F4O4Ti3 in Cmmm / r2SCAN meta-GGA / formation enthalpy -3.44 eV per atom
Cl6K2Ni in Fm-3m / r2SCAN+rVV10 / calculated lowest direct bandgap 0.60 eV